Simulation summary

With r²SCAN, we obtain for a Ge_Y-F_O pair in cubic yttrium oxide (charge 0, on the Y site with 6 O at 2.28 Å, atom: Y with 5 O at 2.23 to 2.32 Å and 1 F at 2.25 Å, 2.2 Å from the defect) a ground-state partial charge on yttrium from Bader analysis of 2.21 e and a defect-induced change in the Bader charge on yttrium of 0.01 e.

With r²SCAN, we obtain for yttrium in place of an titanium atom in amorphous TiSi (mean over sites) (remark: a learned potential made the glass) an electrons lost by Y according to Bader charge analysis of 1.40 e, a Bader region volume of the Y atom of 14.3 Å³, a local moment on the Y atom of 0 μ_B and a d_NN of Y of 2.75 Å.

Calculations on one yttrium atom on free-standing monolayer 1H-MoSe2 with a vacancy of one molybdenum and three of its selenium neighbours (cut from the upper face) (where it lands from above) with r2SCAN+rVV10 yield an electrons lost by Y according to Bader charge analysis of 1.69 e, an Y magnetic moment (Hirshfeld) of 0.12 μ_B, a N↑ − N↓ of 1 μ_B, a shortest Y–Se distance d_min of 2.70 Å and a shortest Y–Mo distance d_min of 2.98 Å.

With r²SCAN, we obtain for Y interstitial in amorphous SiOCN with an H content of 11% (charge +2, mean over cells' lowest sites) (remark: the glass is a bond-switching model) an electrons lost by Y according to Bader charge analysis of 1.91 e and a N↑ − N↓ of 1 μ_B.

Calculations on a Y atom (in C10H10Y; bonded to 10 C, and to 2 O of the surface) of the adsorbed product of the step O-H* + YCp3 → O-Y(C5H5)2* + CpH on low-cristobalite SiO2 (101) facet terminated by single silanols at 4.9/nm² (coverage 0.61 per nm²) with r2SCAN on r2SCAN+rVV10 geometries (remark: the product may have lower forms) yield a Bader effective charge of yttrium in the ground state of 2.05 e, a Q_Bader of Y (final state, incl. core-hole charge) of 2.18 e and a change in adsorbate Bader electron population from the ground state to the core-hole state (overestimates electron transfer) of 0.18.

With r²SCAN, we obtain for an Y_Hf-Nb_Hf pair in monoclinic hafnium oxide (charge 0, atom: Y with 7 O at 2.15 to 2.33 Å, part of the defect) a ground-state partial charge on yttrium from Bader analysis of 2.23 e.